CaYO2(O2) (Cm) | r²SCAN and HSE06 (remark: signs depend on the cell's orientation) | piezoelectric stress constant (e31) 0.09 C/m² | piezoelectric stress constant (e32) 0.04 C/m² | piezoelectric stress constant (e33) -0.16 C/m² | piezoelectric stress constant (e35) -0.11 C/m²